At the r2SCAN meta-GGA level, a Mn-for-Hf substitution (MnHf) (next to 6 Au and 4 Rh) in tetragonal Au$_{3}$RhHf$_{2}$ in P4mm, No. 99 (1-in-8 replacement) shows an electronic density of states near the Fermi level (within about 0.4 eV) of 0.439 states/eV per atom, a degree of spin polarisation around E$_{F}$ of 7.82 %, a net μ$_{spin}$ per cell of 4.448 Bohr magnetons and a largest on-site spin moment of 4.287 Bohr magnetons.
According to rMS-RPBEl, AuAg8In3 in P3m1 (remark: doubtful) has an electronic density of states near the Fermi level (within about 0.4 eV) of 0.246 states/eV per atom.
At the BEEF-vdW level, a Cd-for-Sc substitution (CdSc) (site 2 of 2) in tetragonal Ga$_{12}$ZrSc$_{3}$ in P4/mmm, No. 123 (1-in-6 replacement) (remark: doubtful) shows an electronic density of states near the Fermi level (within about 0.4 eV) of 0.374 states/eV per atom.
According to r2SCAN+SOC, a Bi-for-Si substitution (BiSi) (5-fold site) in tetragonal GaPt$_{7}$Ca$_{2}$Si$_{3}$ in I$\bar{4}$m2, No. 119 (1-in-6 replacement) has an electronic density of states near the Fermi level (within about 0.4 eV) of 0.317 states/eV per atom.